Computed values

* (001)-oriented monoclinic HfO2 with an aminated surface of 3.8 NH2 bridges and 3.8 OH bridges per nm², reaction N-H* + Ru(tmm)(CO)3 → N-Ru(CO)3(tmm·H)* (Ru(tmm)(CO)3 = tricarbonyl(trimethylenemethane)ruthenium), in-plane cell area 1.06 nm², pressure of the gas 10 Pa: transition-state theory on HSE06-D3(BJ)//r2SCAN+rVV10 (remark: r2SCAN+rVV10 missed its lab check on sticking probabilities; a lower, reacted state exists; the product can fall back, so it assumes a further step that takes 1 s; the slab has a lower form; with estimated vibrations) log10 of the net rate per site in s⁻¹ at 150 °C, ignoring competing reactions -14.0, log10 of the net rate per site in s⁻¹ at 250 °C, ignoring competing reactions -13.7, log10 of the net rate per site in s⁻¹ at 350 °C, ignoring competing reactions -13.6, log10 of the net rate per site in s⁻¹ at 450 °C, ignoring competing reactions -13.5
* bare TiN(100), (dimethylamino)dimethyl(3,3,3-trifluoropropyl)silane adsorbed, 1.16 nm² cell: r2SCAN+rVV10 minimum interatomic distance between N of the adsorbed molecule and Ti of the substrate surface 2.56 Å, relative lengthening of the molecule's most elongated Si-N bond upon adsorption 3 %, Bader charge of the adsorbate -0.12 e